formula & space group & system & method & remark & result \\
\hline
Al$_6$As$_5$Sb & No. 156 & - & DFT-PBEsol & - & hole mass (harmonic mean over directions) 0.278 m_e; shear modulus (Hill average) 37.23 GPa; Young's modulus (Hill average) 94.48 GPa; elastic constant C11 124.5 GPa; elastic constant C12 42.98 GPa \\
GaAl$_5$P$_4$As$_2$ & No. 8 & -2% biaxial strain parallel to (001) & r2SCAN+rVV10 & doubtful & mean electron effective mass 0.39 electron masses \\
Sc$_5$RhCu$_4$ & No. 123 & - & TM & doubtful: it includes the strain energy of another functional's geometry & formation energy -0.36 eV per atom \\
Ta$_2$MoSi$_2$C$_5$ & No. 156 & P3m1 atomic arrangement with 36% mixed pairs & PET-OMAD-S (machine-learned potential) & - & shear modulus (Hill average) 73.08 GPa; Young's modulus (Hill average) 196.5 GPa; elastic constant C11 334.5 GPa; elastic constant C12 124.4 GPa; elastic constant C13 154.0 GPa; elastic constant C33 373.1 GPa \\
MgCrF5 & C2/c & - & AK13 & - & net magnetic moment 0.43 μB per atom \\
BaLi$_4$Sb$_2$ & No. 166 & - & HSE03 & - & onset of strong absorption (10 per μm) 1.902 eV; reflectance at 589 nm 37.07 %; refractive index at 589 nm 3.805; extinction coefficient at 589 nm 1.048; refractive index at 193 nm 0.960; extinction coefficient at 193 nm 1.894 \\
Pt$_3$AgCu$_2$Al$_2$ & No. 47 & - & DFT-PBEsol & - & lowest optical phonon at the zone centre (negative if imaginary) 71.26 cm⁻¹ \\
CoCu$_3$ & No. 63 & parallel spin configuration & DFT-r2SCAN & doubtful & net magnetic moment 0.48 μB per atom \\
NbSnPtS$_6$ & No. 146 & - & DFT-r2SCAN & - & calculated band gap 0.00 eV \\
CoPtPd$_2$ & No. 119 & cell parameters taken from CoPtNi$_2$ & DFT-r2SCAN & - & mean distance to the nearest neighbour 2.565 Å; mean distance from the Pd site to its 12 nearest neighbours 2.567 Å \\
Rb$_2$ZnGeSe$_4$ & No. 125 & - & DFT-HSE06 & - & calculated smallest direct gap 2.506 eV \\
CuCrO2 & P63/mmc & spins up-up-down-down & DFT-r2SCAN & - & net magnetic moment 0.00 μB per atom \\
La2YIn3S6 & C2/m & +0.75% biaxial strain in the (010) plane & HSE12 & - & calculated smallest direct gap 2.504 eV \\
K$_2$NaTa$_3$O$_9$ & No. 164 & - & DD-PBE0 & - & calculated band gap 3.72 eV \\
ordered In$_{0.25}$Sc$_{0.25}$Al$_{0.5}$N & No. 156 & - & MACE-MPA-0 (machine-learned potential) & - & volume 12.8 Å³ per atom \\
C$_4$H$_5$N$_3$O$_2$ & No. 1 & -1% axial strain in the [010] direction & rVV10 & doubtful & mean electron effective mass 2.48 electron masses \\
Mn$_3$WO$_6$ & No. 148 & -1.5% strain along [11$\bar{2}$0], no Poisson relaxation & DFT-PBEsol & not the ground state & net magnetic moment 1.50 μB per atom \\
C6H10O6 & C2 & at 6 GPa & rVV10 & - & hole mass (harmonic mean over directions) 1.867 m_e \\
Ru$_3$PtNiAl$_5$ & No. 99 & shear strain of +4.5% between the [001] and [100] directions & DFT-r2SCAN & - & density of states within about 0.2 eV of the Fermi level 0.376 states/eV per atom; energy relative to the unstrained cell 9.545 meV/atom; shear stress 5.174 GPa \\
HfWO$_5$ & No. 12 & +1% axial strain in the [001] direction & DFT-PBEsol & doubtful & mean electron effective mass 1.36 electron masses \\
Sr$_2$TeBr$_2$ & No. 166 & - & DFT (LDA) & - & volume 34.2 Å³ per atom \\
Au$_2$GaSn$_2$ & No. 36 & +2.4% axial strain in the [010] direction & HSE12s & - & volume 24.4 Å³ per atom \\
Co$_6$Al & No. 148 & - & DFT-PBEsol & - & volume 10.9 Å³ per atom \\
VIrSi & P-62m & - & WC & doubtful: it includes the strain energy of another functional's geometry & formation energy -0.61 eV per atom \\
TaCo4Ti5 & P4/mmm & - & MS-PBEl & doubtful: it includes the strain energy of another functional's geometry & formation energy -0.30 eV per atom \\
Na$_6$CrFeSi$_2$C$_2$O$_{14}$ & No. 6 & shear strain of +0.75% between the [010] and [100] directions & MN12-SX & not the ground state & net magnetic moment 0.31 μB per atom \\
C$_6$H$_8$Al$_2$O$_4$ & No. 2 & -1% axial strain in the [001] direction & rVV10 & - & volume 9.8 Å³ per atom \\
Y2IrNi3 & R-3m & - & PET-OMat-S (machine-learned potential) & - & volume 16.0 Å³ per atom \\
Li$_4$ZrS$_4$ & No. 121 & - & SevenNet-0 (machine-learned potential) & - & elastic constant C44 10.37 GPa; Poisson's ratio (Hill average) 0.275; longitudinal speed of sound in a polycrystal 4.461 km/s; transverse speed of sound in a polycrystal 2.484 km/s; elastic Debye temperature 291.5 K \\
MgB$_4$ & No. 62 & +1.2% biaxial strain parallel to (001) & r2SCANh & - & calculated smallest direct gap 1.177 eV \\
HgZn$_2$Te$_3$ & No. 8 & Cm ordering & PET-OMat-S (machine-learned potential) & - & shear modulus (Hill average) 17.46 GPa; Young's modulus (Hill average) 45.47 GPa; highest zone-centre vibration of the computed cell 170.4 cm⁻¹; energy relative to the Cc order 6.782 meV/atom; Poisson's ratio (Hill average) 0.302; longitudinal speed of sound in a polycrystal 3.148 km/s \\
PbSiAs$_2$ & No. 122 & - & DFT-r2SCAN & - & density 6.345 g/cm³; mean distance to the nearest neighbour 2.524 Å; lattice constant a 6.926 Å; lattice constant c 8.405 Å; mean distance from the Pb site to its 4 nearest neighbours 3.041 Å \\